{"formula": "Mg3HgS4", "sg": "Pmn21", "case": "Ga replacing Mg (site 2 of 2), substituted fraction x = 1/12", "xc": "LDA", "theoretical widest gap near the Fermi level [eV]": 1.717, "theoretical gap between filled and empty levels [eV]": 0.000}